Computed values

Calculations on Mg diffusion along the Σ19 (331)[1-10] symmetric tilt grain boundary in fcc Al with RPBE (remark: the same calculation in r2SCAN missed its lab check; may depend on the cell's width) yield an activation energy in the easiest direction minus the bulk value of -0.25 eV and a difference between grain-boundary and bulk activation energies plus segregation energy (lowest-barrier direction) of -0.48 eV.

With DFT-PBEsol, we obtain for S GB diffusion in fcc Cu (along the Σ7 (321)[-111] symmetric tilt GB) (remark: the same calculation in r2SCAN missed its lab check; may depend on the cell's width) an activation energy in the easiest direction minus the bulk value of -0.24 eV and a difference between grain-boundary and bulk activation energies plus segregation energy (lowest-barrier direction) of -1.27 eV.

Calculations on Ta diffusion along the (21-31) twin boundary in hcp Ru with DFT (r2SCAN) (remark: this method missed its lab check; may depend on the cell's width) yield an activation energy in the easiest direction minus the bulk value of -1.80 eV and a difference between grain-boundary and bulk activation energies plus segregation energy (lowest-barrier direction) of -2.38 eV.